First-principles data

## Mn4SiO7 [P6_3]
DFT-HSE06 results
computed direct band gap: 2.45 eV

## cesium yttrium bromide (Cs3Y2Br9) [R-3c]
DFT-HSE06 results
computed direct band gap: 5.09 eV
computed band-gap energy (incl. SOC): 5.06 eV

## melilite-type Na2LiBe2F7
GW (G₀W₀@r2SCAN) results
computed direct band gap: 13.03 eV
QP renormalization factor Z_VBM: 0.84
quasiparticle weight at the conduction band minimum: 0.91

## C14H8N4S6 [P-1]
DFT-HSE06 results
computed direct band gap: 1.28 eV
computed band-gap energy (incl. SOC): 1.26 eV

## K3CeY2S6 [C2/m]
r2SCAN+rVV10 results
computed direct band gap: 0.76 eV

## C5H5BrN2 [P2_1/c]
DFT-HSE06 results
computed direct band gap: 4.16 eV
computed band-gap energy (incl. SOC): 4.14 eV

## ScSnF7 [P21/c]
DFT-HSE06 results
computed direct band gap: 7.68 eV
computed band-gap energy (incl. SOC): 7.67 eV
computed direct band gap with SOC: 7.67 eV

## cesium actinium oxide (CsAcO2) [R-3m]
DFT-HSE06 results
computed direct band gap: 3.76 eV
computed band-gap energy (incl. SOC): 3.55 eV
computed direct band gap with SOC: 3.55 eV

## CoZrF6 [R-3m]
DFT-HSE06 results
computed direct band gap: 5.12 eV

## CsInBr3 [P-1]
DFT-HSE06 results
computed direct band gap: 3.76 eV
computed band-gap energy (incl. SOC): 3.64 eV

## copper vanadium fluoride (CuVF6) [P-1]
DFT-HSE06 results
computed direct band gap: 3.41 eV

## lanthanum magnesium niobium oxide (La2MgNbO6) [P2_1/c]
DFT-r2SCAN results
computed direct band gap: 0.67 eV